Simulation summary

formula; space group; system; theory; result
SrLa2O4; Pnma; -; r2SCAN; formation energy -3.4 eV per atom
CdAlSbSe; R3m; at 600 K; r2SCAN+rVV10; "third-order anharmonic force in classically sampled thermal configurations as a percent of the harmonic force 27; four-phonon percentage of the total scattering rate of heat-carrying phonons 32; percentage contribution of tunneling to thermal conductivity 2"